DFT results

Ge₇Si₅C₂ (R3m, No. 160)
functional: DFT-HSE06
density of states within about 0.4 eV of the Fermi energy: 0.043 states/eV per atom

Ba3YHf2O9 (P-3m1), neutral Ba vacancy (site 1 of 2), 30-atom cell
functional: MVS
density of states within about 0.4 eV of the Fermi energy: 0.834 states/eV per atom